## α-aluminium oxide, Zr(Al)–Hᵢ, charge -1, spin 1/2, about C1 symmetry, nucleus: Al with 6 O at 1.83 to 1.98 Å, 3.66 Å from the atom with the most spin
PBEsol on HSE06 geometries results
quadrupole coupling constant CQ(²⁷Al): -3.06 MHz
spin density integrated over the atom's Voronoi cell: 0.003 electrons

## AlN (aluminum nitride), Cr(Al) defect, charge 0, spin 3/2, about Cs symmetry, nucleus: Al with 4 N at 1.89 to 1.90 Å, 3.13 Å from the atom with the most spin
HSE results
quadrupole coupling constant CQ(²⁷Al): 2.03 MHz
electric field gradient asymmetry parameter: 0.20
spin density integrated over the atom's Voronoi cell: 0.006 electrons
spin-up minus spin-down s occupation in the atom's PAW sphere: 0.001 electrons
net p-electron spin within the atom's projector augmented-wave sphere: 0.002 electrons
integrated d spin density inside the atomic PAW sphere: 0.001 electrons